elementary step HCOOH* + * → COOH* + H* on W(110) by rev-vdW-DF2 → C-H bond length in the transition state (breaking bond) 1.41 angstrom, rigid-slab imaginary frequency at the first-order saddle point, given as a positive number 506 cm-1, net atomic Bader charges summed over the adsorbate in the transition state -1.00 e, E$_{ZPE}$(TS) − E$_{ZPE}$(IS) -0.15 eV
the reaction HCOOH* → COOH* + H* on Mo(110) by rev-vdW-DF2 → C-H bond length in the transition state (breaking bond) 1.40 angstrom, rigid-slab imaginary frequency at the first-order saddle point, given as a positive number 483 cm-1, net atomic Bader charges summed over the adsorbate in the transition state -0.96 e, E$_{ZPE}$(TS) − E$_{ZPE}$(IS) -0.14 eV
the reaction CCHCHCHC* → CCHCCHC* + H* on Co(0001) by rev-vdW-DF2 → C-H bond length in the transition state (breaking bond) 1.63 angstrom, rigid-slab imaginary frequency at the first-order saddle point, given as a positive number 806 cm-1, net atomic Bader charges summed over the adsorbate in the transition state -1.36 e, E$_{ZPE}$(TS) − E$_{ZPE}$(IS) -0.18 eV
CH$_3$CHCH$_2$N(CH$_3$)CH$_3$* → CH$_3$CHCHN(CH$_3$)CH$_3$* + H* on Ni/Si-terminated NiSi(111) by rev-vdW-DF2 (remark: the barrier may be too low, as DFT didn't follow the whole path) → C-H bond length in the transition state (breaking bond) 1.83 angstrom, rigid-slab imaginary frequency at the first-order saddle point, given as a positive number 85 cm-1, net atomic Bader charges summed over the adsorbate in the transition state -0.60 e, E$_{ZPE}$(TS) − E$_{ZPE}$(IS) -0.17 eV
reaction Ni(CH2CHCH2)(Cp)* → Ni(CH2CHCH)(Cp)* + H* on Al/Ni-terminated NiAl(110) precovered with 2.1 CH2CHCH2 per nm², slab cell with a surface area of 0.94 nm² by rev-vdW-DF2 → C-H bond length in the transition state (breaking bond) 1.71 angstrom, rigid-slab imaginary frequency at the first-order saddle point, given as a positive number 683 cm-1, net atomic Bader charges summed over the adsorbate in the transition state -0.56 e, E$_{ZPE}$(TS) − E$_{ZPE}$(IS) -0.19 eV
CHOH* → COH* + H* on Al/Sc-terminated Al$_3$Sc(111) by rev-vdW-DF2 → C-H bond length in the transition state (breaking bond) 1.71 angstrom, rigid-slab imaginary frequency at the first-order saddle point, given as a positive number 787 cm-1, net atomic Bader charges summed over the adsorbate in the transition state -1.55 e, E$_{ZPE}$(TS) − E$_{ZPE}$(IS) -0.16 eV
reaction Ru(dmbd)* → Ru(CH3C(CH)C(CH2)CH3)* + H* on Ru/Si-terminated CsCl-type RuSi(110), dmbd: 2,3-dimethylbutadiene by rev-vdW-DF2 → C-H bond length in the transition state (breaking bond) 1.84 angstrom, rigid-slab imaginary frequency at the first-order saddle point, given as a positive number 474 cm-1, net atomic Bader charges summed over the adsorbate in the transition state -0.42 e, E$_{ZPE}$(TS) − E$_{ZPE}$(IS) -0.18 eV
C$_2$H$_4$* → CH$_2$CH* + H* on Al/Co-terminated CoAl(110) by rev-vdW-DF2 → C-H bond length in the transition state (breaking bond) 1.70 angstrom, rigid-slab imaginary frequency at the first-order saddle point, given as a positive number 691 cm-1, net atomic Bader charges summed over the adsorbate in the transition state -0.79 e, E$_{ZPE}$(TS) − E$_{ZPE}$(IS) -0.13 eV
cyclo[CCCH$_2$CH$_2$CH(O)CHCH$_2$CH$_2$]* + O* → cyclo[CCCH$_2$CH$_2$CCH(O)CH$_2$CH$_2$]* + OH* on Ir(211) by rev-vdW-DF2 (remark: a lower path, on which other bonds change too, may exist; a much lower path may exist) → C-H bond length in the transition state (breaking bond) 1.47 angstrom, forming H-O bond distance at the TS 1.19 angstrom, rigid-slab imaginary frequency at the first-order saddle point, given as a positive number 1371 cm-1, net atomic Bader charges summed over the adsorbate in the transition state -1.20 e, E$_{ZPE}$(TS) − E$_{ZPE}$(IS) -0.18 eV
reaction Ru(chd)(CO)3* + O* → Ru(cyclo[CH2CHCHCHCHCH])(CO)3* + OH* on Ru(0001) precovered with 7.5 O per nm², 1.59 nm² cell, chd: 1,3-cyclohexadiene by rev-vdW-DF2 → C-H bond length in the transition state (breaking bond) 1.39 angstrom, forming H-O bond distance at the TS 1.22 angstrom, rigid-slab imaginary frequency at the first-order saddle point, given as a positive number 1414 cm-1, net atomic Bader charges summed over the adsorbate in the transition state -1.16 e, E$_{ZPE}$(TS) − E$_{ZPE}$(IS) -0.19 eV
the reaction cyclo[CH2CH2CH2CH2CH2CH]* → cyclo[CH2CH2CH2CH2CHCH]* + H* on Si-terminated Mo3Si(110) by rev-vdW-DF2 → C-H bond length in the transition state (breaking bond) 1.78 angstrom, rigid-slab imaginary frequency at the first-order saddle point, given as a positive number 844 cm-1, net atomic Bader charges summed over the adsorbate in the transition state -0.89 e, E$_{ZPE}$(TS) − E$_{ZPE}$(IS) -0.17 eV
transfer of one hydrogen atom from adsorbed CH$_2$C(CH)NH$_2$ to the Mo/N-terminated β-Mo$_2$N(001) surface to leave adsorbed CH$_2$C(C)NH$_2$ by rev-vdW-DF2 (remark: the program warned about an electronic state) → C-H bond length in the transition state (breaking bond) 1.61 angstrom, rigid-slab imaginary frequency at the first-order saddle point, given as a positive number 720 cm-1, net atomic Bader charges summed over the adsorbate in the transition state -1.07 e, E$_{ZPE}$(TS) − E$_{ZPE}$(IS) -0.10 eV
surface step CH$_2$C(O)CHCHCHCH* + O* → CH$_2$C(O)CHCCHCH* + OH* on the (111) face of rhodium by rev-vdW-DF2 → C-H bond length in the transition state (breaking bond) 1.50 angstrom, forming H-O bond distance at the TS 1.25 angstrom, rigid-slab imaginary frequency at the first-order saddle point, given as a positive number 1708 cm-1, net atomic Bader charges summed over the adsorbate in the transition state -1.33 e, E$_{ZPE}$(TS) − E$_{ZPE}$(IS) -0.19 eV
reaction Mo(C6H6)* → Mo(cyclo[CCHCHCHCHCH])* + H* on Si-terminated hexagonal MoSi2(10-11) by rev-vdW-DF2 → C-H bond length in the transition state (breaking bond) 1.92 angstrom, rigid-slab imaginary frequency at the first-order saddle point, given as a positive number 939 cm-1, net atomic Bader charges summed over the adsorbate in the transition state -0.24 e, E$_{ZPE}$(TS) − E$_{ZPE}$(IS) -0.22 eV
the reaction CH3CH2NHCH3* → CH3CHNHCH3* + H* on Ni-terminated δ-Ni2Si(100) (axes b < a < c) by rev-vdW-DF2 → C-H bond length in the transition state (breaking bond) 1.53 angstrom, rigid-slab imaginary frequency at the first-order saddle point, given as a positive number 565 cm-1, net atomic Bader charges summed over the adsorbate in the transition state 0.15 e, E$_{ZPE}$(TS) − E$_{ZPE}$(IS) -0.17 eV
the reaction C2H2* → CHC* + H* on Si-terminated NiSi2(111) by rev-vdW-DF2 → C-H bond length in the transition state (breaking bond) 1.50 angstrom, rigid-slab imaginary frequency at the first-order saddle point, given as a positive number 1229 cm-1, net atomic Bader charges summed over the adsorbate in the transition state -1.72 e, E$_{ZPE}$(TS) − E$_{ZPE}$(IS) -0.20 eV
the reaction CH3N* → CH2N* + H* on Si-terminated PtSi(011) (axes b < a < c) by rev-vdW-DF2 → C-H bond length in the transition state (breaking bond) 1.36 angstrom, rigid-slab imaginary frequency at the first-order saddle point, given as a positive number 694 cm-1, net atomic Bader charges summed over the adsorbate in the transition state -1.13 e, E$_{ZPE}$(TS) − E$_{ZPE}$(IS) -0.18 eV
elementary step CH$_2$C* + * → CHC* + H* on Cu(111) by rev-vdW-DF2 → C-H bond length in the transition state (breaking bond) 1.50 angstrom, rigid-slab imaginary frequency at the first-order saddle point, given as a positive number 1061 cm-1, net atomic Bader charges summed over the adsorbate in the transition state -0.67 e, E$_{ZPE}$(TS) − E$_{ZPE}$(IS) -0.17 eV
reaction Ru(Me-amd)2* → Ru(CH3NC(CH3)NCH2)(Me-amd)* + H* on Al-terminated RuAl(100), Me-amd: N,N'-dimethylacetamidinate by rev-vdW-DF2 (remark: the barrier may be too low, as DFT didn't follow the whole path) → C-H bond length in the transition state (breaking bond) 1.95 angstrom, rigid-slab imaginary frequency at the first-order saddle point, given as a positive number 157 cm-1, net atomic Bader charges summed over the adsorbate in the transition state -3.08 e, E$_{ZPE}$(TS) − E$_{ZPE}$(IS) -0.16 eV
the reaction CH3* → CH2* + H* on Al-terminated γ-TiAl(110) by rev-vdW-DF2 → C-H bond length in the transition state (breaking bond) 1.58 angstrom, rigid-slab imaginary frequency at the first-order saddle point, given as a positive number 540 cm-1, net atomic Bader charges summed over the adsorbate in the transition state -1.67 e, E$_{ZPE}$(TS) − E$_{ZPE}$(IS) -0.13 eV
surface decomposition of CH$_3$CHCHC* to CH$_2$CHCHC* + H* on the Al termination of Al$_3$Ti(110) by rev-vdW-DF2 → C-H bond length in the transition state (breaking bond) 1.60 angstrom, rigid-slab imaginary frequency at the first-order saddle point, given as a positive number 1104 cm-1, net atomic Bader charges summed over the adsorbate in the transition state -2.65 e, E$_{ZPE}$(TS) − E$_{ZPE}$(IS) -0.14 eV
elementary step CH$_4$* + * → CH$_3$* + H* on Ni(111) by rev-vdW-DF2 → C-H bond length in the transition state (breaking bond) 1.56 angstrom, rigid-slab imaginary frequency at the first-order saddle point, given as a positive number 916 cm-1, net atomic Bader charges summed over the adsorbate in the transition state -0.12 e, E$_{ZPE}$(TS) − E$_{ZPE}$(IS) -0.14 eV
Cu(C$_2$H$_5$)_ads → Cu(C$_2$H$_4$)_ads + H_ads on aluminum-terminated theta-phase CuAl$_2$(001) by rev-vdW-DF2 (remark: the barrier may be too low, as DFT didn't follow the whole path) → C-H bond length in the transition state (breaking bond) 1.52 angstrom, rigid-slab imaginary frequency at the first-order saddle point, given as a positive number 981 cm-1, net atomic Bader charges summed over the adsorbate in the transition state -0.82 e, E$_{ZPE}$(TS) − E$_{ZPE}$(IS) -0.13 eV
the reaction CHNH2* → CNH2* + H* on Si-terminated C54-TiSi2(111) by rev-vdW-DF2 → C-H bond length in the transition state (breaking bond) 1.61 angstrom, rigid-slab imaginary frequency at the first-order saddle point, given as a positive number 835 cm-1, net atomic Bader charges summed over the adsorbate in the transition state -1.04 e, E$_{ZPE}$(TS) − E$_{ZPE}$(IS) -0.18 eV